Simulation summary

| Compound | System | Theory | Remark | Result |
|---|---|---|---|---|
| InGaZnO4 (amorphous) | O atom (bonded to 2 In and 1 Zn; 3.27 Å from the defect) at an O vacancy holding two H (charge 0; as two H on metals; the missing O was bonded to 2 In and 1 Ga; nearest metals In at 2.0 Å, Ga at 2.0 Å, In at 2.9 Å, Ga at 3.6 Å and Ga at 3.9 Å) | LAK on r²SCAN geometries | such values missed their lab check; a learned potential made the glass; includes a lasting rearrangement of the glass | quadrupole coupling C_Q of ¹⁷O 4.62 MHz |
| amorphous SiO2 with 4.1 OH per nm² | reaction O-H* + Ru(tmm)(CO)3 → O-Ru(CO)3(tmm·H)* (Ru(tmm)(CO)3 = tricarbonyl(trimethylenemethane)ruthenium) at a full inhibitor layer of butyl(dimethylamino)dimethylsilane (bound by SiMe2(nBu)(NMe2) + H* → SiC6H15* + C2H7N; 2.1 per nm²), less one molecule per cell,, 1.45 nm² cell | ωB97M-V//r²SCAN+rVV10 | not checked against measurements; one patch of a glass that a learned potential made; the slab has a lower form | reaction energy (from the separated reactants to the adsorbed products) -0.77 eV |